Simulation summary

C14H16CdCl4N2 (P21/c) by r2SCAN+rVV10 => nearest-neighbour N–H distance 1.04 angstrom, nearest-neighbour H–C distance 1.08 angstrom, C–C nearest-neighbor distance 1.35 angstrom, nearest-neighbour H–Cl distance 2.11 angstrom, nearest-neighbour Cd–Cl distance 2.57 angstrom
Ac₃Ni₂ScO₉ (P3̄m1) by r2SCAN+U => D(EF) 0.052 per eV per atom